DFT results

amorphous H12Si108 (a-Si:H, 10 at.% H), reaction Si-Si + HCl → Si-Cl + H-Si of one molecule with one Si-Si bond, at one representative 2.41 Å bond, attacked Si coordinated to 4 Si, leaving Si coordinated to 4 Si at 90°, 107° and 118° to that bond by transition-state theory on r2SCAN+rVV10 (remark: not checked against measurements; a learned potential made the glass; other bonds change too; the highest of 2 saddles; no tunnelling or back reaction) -> lg A at 25 °C (prefactor A in s⁻¹, incl. ZPVE contribution) 13.9, log10 of the rate constant in s⁻¹ from the pre-reaction complex at 400 °C 12.0, lg A at 400 °C (prefactor A in s⁻¹, incl. ZPVE contribution) 13.5, log10 of the rate constant in s⁻¹ from the pre-reaction complex at 900 °C 12.5, lg A at 900 °C (prefactor A in s⁻¹, incl. ZPVE contribution) 13.4
non-crystalline As2Se3, reaction Se-Se + H2O → Se-OH + H-Se of one molecule with one Se-Se bond, at one 2.46 Å bond picked for a low transition state, with the attacked Se bonded to 1 As and 1 Se, and the leaving Se to 1 As and 1 Se at an angle of 80° to the bond by transition-state theory on r2SCAN+rVV10 (remark: not checked against measurements; a learned potential made the glass; no tunnelling or back reaction) -> lg A at 25 °C (prefactor A in s⁻¹, incl. ZPVE contribution) 13.7, log10 of the rate constant in s⁻¹ from the pre-reaction complex at 400 °C 2.2, base-10 logarithm of the per-bond reaction rate in s⁻¹ under equilibrium with the gas phase (p = 1 bar, T = 400 °C) -3.3, lg A at 400 °C (prefactor A in s⁻¹, incl. ZPVE contribution) 12.5, log10 of the rate constant in s⁻¹ from the pre-reaction complex at 900 °C 6.2, base-10 logarithm of the per-bond reaction rate in s⁻¹ under equilibrium with the gas phase (p = 1 bar, T = 900 °C) 0.4
silicon-rich a-SiN:H ([H] = 13 at.%, cell composition Si52N56H16), reaction Si-N + HBr → Si-Br + H-N of one molecule with one Si-N bond, at one 1.74 Å bond picked for a low transition state and for a low product, with the attacked Si bonded to 2 N and 2 Si, and the leaving N to 1 H and 2 Si at angles of 113° and 138° to the bond by transition-state theory on r2SCAN+rVV10 (remark: not checked against measurements; the glass is a bond-switching model; the attacked bond doesn't fully break; no tunnelling or back reaction) -> lg A at 25 °C (prefactor A in s⁻¹, incl. ZPVE contribution) 12.7, log10 of the rate constant in s⁻¹ from the pre-reaction complex at 400 °C 10.7, base-10 logarithm of the per-bond reaction rate in s⁻¹ under equilibrium with the gas phase (p = 1 bar, T = 400 °C) 5.6, lg A at 400 °C (prefactor A in s⁻¹, incl. ZPVE contribution) 12.5, log10 of the rate constant in s⁻¹ from the pre-reaction complex at 900 °C 11.4, base-10 logarithm of the per-bond reaction rate in s⁻¹ under equilibrium with the gas phase (p = 1 bar, T = 900 °C) 5.5